First-principles data

Q: What does transition-state theory on rev-vdW-DF2//r2SCAN+rVV10 give for the reaction O-H* + Ru(EtCp)2 → O-Ru(EtCp)* + EtCpH (Ru(EtCp)2 = bis(ethylcyclopentadienyl)ruthenium) at a full inhibitor layer of aniline (bound by aniline + OH* → C6H6N* + H2O; 4.2 per nm²), less one molecule per cell, on amorphous HfO2 with 6.7×10¹⁴ OH/cm² (1.19 nm² cell, gas at 10 Pa) (remark: not checked against measurements; no saddle was found; one patch of a glass that a learned potential made; the products lie above the transition state; with estimated vibrations)?
A: The log10 of the net turnover frequency in s⁻¹ at 150 °C, neglecting competing reactions is -15.9, the log10 of the net turnover frequency in s⁻¹ at 250 °C, neglecting competing reactions is -12.4 and the log10 of the net turnover frequency in s⁻¹ at 350 °C, neglecting competing reactions is -10.4.

Q: What does transition-state theory on optB88-vdW//r2SCAN+rVV10 give for the reaction [CH3O3S]* + HfCp(NMe2)3 → NMe2* + [CH3O3S]Hf(C5H5)(NMe2)2* (HfCp(NMe2)3 = (cyclopentadienyl)tris(dimethylamido)hafnium) at a full inhibitor layer of methanesulfonic acid (bound by MeSO3H → CH3SO3* + ½ H2; 5.7 per nm²) on clean (0001) surface of ruthenium (1.57 nm² cell, gas at 10 Pa) (remark: not checked against measurements; from a constrained structure, not a true saddle; its electronic state is in doubt; the final products' energy is unknown; with estimated vibrations)?
A: The log10 of the net turnover frequency in s⁻¹ at 150 °C, neglecting competing reactions is -70.9, the log10 of the net turnover frequency in s⁻¹ at 250 °C, neglecting competing reactions is -58.7 and the log10 of the net turnover frequency in s⁻¹ at 350 °C, neglecting competing reactions is -50.3.

Q: What does transition-state theory on ωB97M-V//r2SCAN+rVV10 give for the reaction O-[C4H12NSi]* + HfCp2Me2 → O-Hf(C5H5)2Me* + [C4H12NSi]Me (HfCp2Me2 = bis(cyclopentadienyl)dimethylhafnium) at a full inhibitor layer of bis(dimethylamino)dimethylsilane (bound by SiMe2(NMe2)2 + H* → SiC4H12N* + C2H7N; 2.1 per nm²), less one molecule per cell, on amorphous SiO2 with 4.1×10¹⁴ OH/cm² (1.45 nm² cell, gas at 10 Pa) (remark: not checked against measurements; a higher saddle may lie on the way; from a constrained structure, not a true saddle; one patch of a glass that a learned potential made; the reference layer relaxed to a lower form; the slab has a lower form; with estimated vibrations)?
A: The log10 of the net turnover frequency in s⁻¹ at 150 °C, neglecting competing reactions is -27.2, the log10 of the net turnover frequency in s⁻¹ at 250 °C, neglecting competing reactions is -22.3 and the log10 of the net turnover frequency in s⁻¹ at 350 °C, neglecting competing reactions is -19.0.

Q: What does transition-state theory on optB88-vdW//r2SCAN+rVV10 give for the reaction RuO4 → RuO4* (in which the surface's Si-N bond parts) at a full inhibitor layer of 2,2,6,6-tetramethyl-3,5-heptanedione (enol) (bound by Hthd + NH2* → C11H19O2* + NH3; 1.7 per nm²), less one molecule per cell, on a-Si3N4 slab terminated by NH2 (4.3 nm⁻²) and NH (4.3 nm⁻²) (1.16 nm² cell, gas at 10 Pa) (remark: not checked against measurements; from a constrained structure, not a true saddle; its edge-sharing tetrahedra may be unusually reactive; one patch of a glass that a learned potential made; the final products' energy is unknown; the reference layer relaxed to a lower form; the slab has a lower form; with estimated vibrations)?
A: The log10 of the net turnover frequency in s⁻¹ at 150 °C, neglecting competing reactions is -42.4, the log10 of the net turnover frequency in s⁻¹ at 250 °C, neglecting competing reactions is -34.1 and the log10 of the net turnover frequency in s⁻¹ at 350 °C, neglecting competing reactions is -28.5.

Q: What does transition-state theory on HSE06-D3(BJ)//r2SCAN+rVV10 give for the reaction O-[C4H12NSi]* + WCl5 → O-WCl4* + [C4H12NSi]Cl at a full inhibitor layer of bis(dimethylamino)dimethylsilane (bound by SiMe2(NMe2)2 + H* → SiC4H12N* + C2H7N; 1.8 per nm²) on amorphous Al2O3 with 7.2×10¹⁴ OH/cm² (1.11 nm² cell, gas at 10 Pa) (remark: not checked against measurements; from a constrained structure, not a true saddle; one patch of a glass that a learned potential made; the slab has a lower form; the true top may be higher; with estimated vibrations)?
A: The log10 of the net turnover frequency in s⁻¹ at 250 °C, neglecting competing reactions is 3.8, the log10 of the net turnover frequency in s⁻¹ at 400 °C, neglecting competing reactions is 2.8 and the log10 of the net turnover frequency in s⁻¹ at 550 °C, neglecting competing reactions is 2.2.

Q: What does transition-state theory on rev-vdW-DF2//r2SCAN+rVV10 give for the reaction N-H* + Mo(NMe2)4 → N-Mo(NMe2)3* + HNMe2 (Mo(NMe2)4 = tetrakis(dimethylamido)molybdenum) on AlN(0001) with a mixed 3:1 NH2:NH3 termination, one group on every top Al atom (1.00 nm² cell, gas at 10 Pa) (remark: this method missed its lab check on sticking probabilities; a lower path may exist; a structure isn't fully relaxed; crowded by its periodic images; its electronic state is in doubt; the polar slab has an unscreened field)?
A: The log10 of the net turnover frequency in s⁻¹ at 150 °C, neglecting competing reactions is -19.0, the log10 of the net turnover frequency in s⁻¹ at 250 °C, neglecting competing reactions is -16.3, the log10 of the net turnover frequency in s⁻¹ at 350 °C, neglecting competing reactions is -14.4 and the log10 of the net turnover frequency in s⁻¹ at 450 °C, neglecting competing reactions is -13.0.

Task: estimate the transition-state theory on rev-vdW-DF2//r2SCAN+rVV10 result for the reaction N-H* + RuO4 → N* and (RuO4·H)* on NH-functionalized TiN(111) with all sites of the next N plane taken by NH (0.93 nm² cell, gas at 10 Pa) (remark: this method missed its lab check on sticking probabilities; a structure isn't fully relaxed; includes a rearrangement of the surface; the product can fall back, so it assumes a further step that takes 1 s).
Answer: log10 of the net turnover frequency in s⁻¹ at 150 °C, neglecting competing reactions 0.0, log10 of the net turnover frequency in s⁻¹ at 250 °C, neglecting competing reactions 0.1, log10 of the net turnover frequency in s⁻¹ at 350 °C, neglecting competing reactions 0.2 and log10 of the net turnover frequency in s⁻¹ at 450 °C, neglecting competing reactions 0.3

Q: What does transition-state theory on rev-vdW-DF2//r2SCAN+rVV10 give for the reaction Ru(dmbd)(CO)3 → Ru(CO)3* + dmbd* (Ru(dmbd)(CO)3 = tricarbonyl(2,3-dimethylbutadiene)ruthenium) at a full inhibitor layer of pyridine (bound by pyridine → C5H4N* + ½ H2; 4.7 per nm²) on clean (111) surface of copper (1.48 nm² cell, gas at 10 Pa) (remark: not checked against measurements; a surface atom is drawn up, over an unknown barrier; from a constrained structure, not a true saddle; the final products' energy is unknown; with estimated vibrations)?
A: The log10 of the net turnover frequency in s⁻¹ at 150 °C, neglecting competing reactions is -41.5, the log10 of the net turnover frequency in s⁻¹ at 250 °C, neglecting competing reactions is -34.3 and the log10 of the net turnover frequency in s⁻¹ at 350 °C, neglecting competing reactions is -29.3.

Task: estimate the transition-state theory on optB88-vdW//r2SCAN+rVV10 result for the reaction HfCp(NMe2)3 → C11H22HfN3* + H* (by C-H scission; HfCp(NMe2)3 = (cyclopentadienyl)tris(dimethylamido)hafnium) at a full inhibitor layer of butanethiol (bound by BuSH → C4H9* + S* + ½ H2; 2.7 per nm²), less one molecule per cell, on clean (110) surface of tungsten (1.48 nm² cell, gas at 10 Pa) (remark: not checked against measurements; an unconfirmed saddle; assumes that the H is carried off; with estimated vibrations).
Answer: log10 of the net turnover frequency in s⁻¹ at 150 °C, neglecting competing reactions 4.1, log10 of the net turnover frequency in s⁻¹ at 250 °C, neglecting competing reactions 3.0 and log10 of the net turnover frequency in s⁻¹ at 350 °C, neglecting competing reactions 1.4

Q: What does transition-state theory on optB88-vdW//r2SCAN+rVV10 give for the reaction Mo(PhEt)2 → Mo(PhEt)* + PhEt* (Mo(PhEt)2 = bis(ethylbenzene)molybdenum) at a full inhibitor layer of acetylacetone (enol) (bound by Hacac → C5H7O2* + ½ H2; 3.3 per nm²), less one molecule per cell, on bare Mo(110) (1.54 nm² cell, gas at 10 Pa) (remark: not checked against measurements; a by-product's leaving isn't counted; a spectator ligand has slipped on or left its metal; from a constrained structure, not a true saddle; other bonds change too; the top may be a constrained point on the way into the layer; with estimated vibrations)?
A: The log10 of the net turnover frequency in s⁻¹ at 150 °C, neglecting competing reactions is -24.3, the log10 of the net turnover frequency in s⁻¹ at 250 °C, neglecting competing reactions is -20.1 and the log10 of the net turnover frequency in s⁻¹ at 350 °C, neglecting competing reactions is -17.2.